Task: estimate the HSE06 hybrid DFT result for Zr4W [I4/m, no. 87] (at the lattice parameters of Ta4W).
Answer: density of states within about 0.2 eV of the Fermi energy 0.831 states/eV per atom

Q: What does vdW-DF3-opt2 give for RhPd [P3m1, no. 156]?
A: The density of states within about 0.2 eV of the Fermi energy is 1.783 states/eV per atom and the mean carrier speed at the Fermi energy is 2.680 10⁵ m/s.

Q: What does DFT (PBEsol) give for TaW2N3 [R32, no. 155]?
A: The density of states within about 0.2 eV of the Fermi energy is 0.443 states/eV per atom, the Hill-averaged shear modulus G_H is 208.7 GPa, the VRH Young's modulus is 531.7 GPa, the elastic stiffness coefficient c11 is 677.8 GPa, the elastic stiffness coefficient c12 is 207.1 GPa and the elastic stiffness coefficient c13 is 246.5 GPa.

Q: What does r2SCAN meta-GGA give for FeRhNi4 [Amm2, no. 38]?
A: The density of states within about 0.2 eV of the Fermi energy is 0.765 states/eV per atom, the spin polarization P close to the Fermi level is -66.95 % and the highest spin moment of any atom is 3.176 Bohr magnetons.